DFT results

Q: What does MEAM (force field) give for CoFe7 in P2/m (-3% [010] uniaxial strain)?
A: The strain energy per atom is 7.703 meV atom⁻¹ and the uniaxial stress (+ tensile, − compressive) is -6.836 GPa.

Task: estimate the GGA-PBEsol result for SnSiGeO6 in P1 (+1.6% biaxial strain in the (010) plane).
Answer: strain energy per atom 0.915 meV atom⁻¹ and half-trace of the in-plane stress tensor (compression negative) 0.841 GPa

Task: estimate the MACE-MPA-0 (machine-learned potential) result for hexagonal cupric selenide ((0001) in-plane biaxial strain of -0.75%).
Answer: strain energy per atom 1.177 meV atom⁻¹ and half-trace of the in-plane stress tensor (compression negative) -1.236 GPa

Q: What does EAM (force field) give for nickel monoaluminide in C2/m ((010) in-plane biaxial strain of -1%)?
A: The strain energy per atom is 2.375 meV atom⁻¹ and the half-trace of the in-plane stress tensor (compression negative) is -3.117 GPa.

Task: estimate the MACE-MPA-0 (machine-learned potential) result for a sheet of In4TeS3 (+3% biaxial strain in its plane).
Answer: strain energy per atom 9.553 meV atom⁻¹ and avg. in-plane σ2D (tension > 0) 0.899 N/m

Task: estimate the r2SCAN+rVV10 result for tetragonal tin(II) oxide ((001) in-plane biaxial strain of +1%).
Answer: strain energy per atom 1.768 meV atom⁻¹ and half-trace of the in-plane stress tensor (compression negative) 1.868 GPa

Q: What does GFN1-xTB (tight binding) give for AlGa3P3As in Cm ((001) in-plane biaxial strain of +2.4%)?
A: The strain energy per atom is 7.573 meV atom⁻¹ and the half-trace of the in-plane stress tensor (compression negative) is 2.199 GPa.

Q: What does GGA-PBEsol give for CuAu-ordered GaSb0.5As0.5 ((100) in-plane biaxial strain of +2.25%)?
A: The strain energy per atom is 9.800 meV atom⁻¹ and the half-trace of the in-plane stress tensor (compression negative) is 2.682 GPa.

Q: What does LDA give for a 2D sheet of Si3H (ε_biax = -2% in plane)?
A: The strain energy per atom is 9.493 meV atom⁻¹ and the avg. in-plane σ2D (tension > 0) is -4.740 N/m.

Task: estimate the SevenNet-0 (machine-learned potential) result for HfSnO4 in P-421m (+1.5% [110] uniaxial strain).
Answer: strain energy per atom 2.700 meV atom⁻¹ and uniaxial stress (+ tensile, − compressive) 4.491 GPa

Q: What does GGA-PBEsol give for Li2NbBiO6 in R3 (-2.4% uniaxial strain along [1-100], other dimensions held)?
A: The strain energy per atom is 4.071 meV atom⁻¹ and the uniaxial stress (+ tensile, − compressive) is -4.139 GPa.

Task: estimate the PET-MAD-S 1.6 (machine-learned potential) result for ordered Zr0.25Ti1.75N in Amm2 (-1% [001] uniaxial strain).
Answer: strain energy per atom 1.416 meV atom⁻¹ and uniaxial stress (+ tensile, − compressive) -3.623 GPa

Task: estimate the GGA-PBE result for WMoN2 in C2/m (-0.5% uniaxial strain along [010]).
Answer: strain energy per atom 0.480 meV atom⁻¹ and uniaxial stress (+ tensile, − compressive) -2.544 GPa

Task: estimate the PET-MAD-S 1.6 (machine-learned potential) result for In2Sc2YN5 in R3m (under biaxial strain of +3% in the (0001) plane, other dimensions fixed).
Answer: strain energy per atom 30.20 meV atom⁻¹ and half-trace of the in-plane stress tensor (compression negative) 12.24 GPa

Q: What does GGA-PBEsol give for GeScBiTe4 in I-4m2 (uniaxial ε_[001] = +3%, ε⊥ = 0)?
A: The strain energy per atom is 8.550 meV atom⁻¹ and the uniaxial stress (+ tensile, − compressive) is 2.772 GPa.

Task: estimate the GFN1-xTB (tight binding) result for CoNiSi4 in P4/mmm (-1% biaxial strain in the (001) plane).
Answer: strain energy per atom 0.407 meV atom⁻¹ and half-trace of the in-plane stress tensor (compression negative) -0.830 GPa

Q: What does GFN1-xTB (tight binding) give for ordered Si0.5Ge0.5 in P-6m2 ((10-10) in-plane biaxial strain of +0.8%)?
A: The strain energy per atom is 1.389 meV atom⁻¹ and the half-trace of the in-plane stress tensor (compression negative) is 1.192 GPa.

Task: estimate the PET-OMat-S (machine-learned potential) result for GeSi3C3Sn in Pm ((010) in-plane biaxial strain of -0.8%).
Answer: strain energy per atom 1.482 meV atom⁻¹ and half-trace of the in-plane stress tensor (compression negative) -2.110 GPa

Q: What does GGA-PBEsol give for InAlCO in P3m1 (-2.4% biaxial strain in the (0001) plane)?
A: The strain energy per atom is 13.13 meV atom⁻¹ and the half-trace of the in-plane stress tensor (compression negative) is -6.502 GPa.

Task: estimate the PET-OMat-S+D3(BJ) (machine-learned potential) result for a 2D sheet of tin(II) sulfate (ε_biax = -0.5% in plane).
Answer: strain energy per atom 0.077 meV atom⁻¹ and avg. in-plane σ2D (tension > 0) -0.073 N/m

Q: What does PET-OMAD-S (machine-learned potential) give for C-type yttrium sesquioxide ((001) in-plane biaxial strain of -3%)?
A: The strain energy per atom is 18.30 meV atom⁻¹ and the half-trace of the in-plane stress tensor (compression negative) is -6.835 GPa.

Task: estimate the SevenNet-0 (machine-learned potential) result for Au2Pt3Ag in C2 (under biaxial strain of +1.6% in the (001) plane, other dimensions fixed).
Answer: strain energy per atom 9.466 meV atom⁻¹ and half-trace of the in-plane stress tensor (compression negative) 5.393 GPa

Task: estimate the PET-OMat-S (machine-learned potential) result for NiCoMn2Ge2 in P-6m2 ((0001) in-plane biaxial strain of -0.5%).
Answer: strain energy per atom 0.691 meV atom⁻¹ and half-trace of the in-plane stress tensor (compression negative) -1.800 GPa

Q: What does GGA-PBE give for AlInO3 in R3c ((0001) in-plane biaxial strain of +0.5%)?
A: The strain energy per atom is 0.616 meV atom⁻¹ and the half-trace of the in-plane stress tensor (compression negative) is 2.158 GPa.